Computed values

Task: estimate the PBEsol result for tetragonal AgNi2Co3 (space group P4/mmm, No. 123).
Answer: net magnetic moment 1.07 μB per atom

Task: estimate the PET-OMat-S (machine-learned potential) result for rhombohedral Ga2Al5As5P2 (space group R3m, No. 160).
Answer: lowest optical phonon at the zone centre (negative if imaginary) 40.07 cm⁻¹, mean lattice thermal conductivity at 300 K 43.17 W/(m K), lattice thermal conductivity across the c axis at 300 K 45.48 W/(m K), lattice thermal conductivity along the c axis at 300 K 38.57 W/(m K) and mean lattice thermal conductivity at 300 K with a single isotope of each element 43.70 W/(m K)

Q: What does PBEsol give for tetragonal Zr8LiPdAg2 (space group I4/mmm, No. 139)?
A: The longitudinal speed of sound in a polycrystal is 4.638 km/s, the transverse speed of sound in a polycrystal is 2.276 km/s and the elastic Debye temperature is 280.0 K.

Q: What does r2SCAN give for cubic Ag3Ga (space group Pm-3m, No. 221) (+1.6% equibiaxial strain in (111), other strain components zero)?
A: The lowest optical phonon at the zone centre (negative if imaginary) is 74.05 cm⁻¹.

Q: What does r²SCAN+rVV10 give for rhombohedral SnIn2Se4 (space group R-3m, No. 166)?
A: The formation energy is -0.59 eV per atom.

Task: estimate the GW (G0W0 from PBEsol) result for cubic Li3Bi (space group Fm-3m, No. 225).
Answer: computed band gap 0.91 eV
Experiment gives it a band gap of 0.7 eV (thermal gap).

Q: What does optB88-vdW give for orthorhombic Ca2CdTe2S (space group Immm, No. 71)?
A: The formation energy is -1.42 eV per atom.

Task: estimate the HSE06 result for cubic Pt4AlGa3Ge4 (space group P-43m, No. 215) (-1% strain applied along the [001] axis).
Answer: volume 17.6 Å³ per atom